[SCAN] TiSn₂Se₆ [No. 12], (001) biaxial strain, ε_∥ = -3%, ε_⊥ = 0: density of states N(E) averaged over approximately E_F ± 0.2 eV = 0.167 states/eV per atom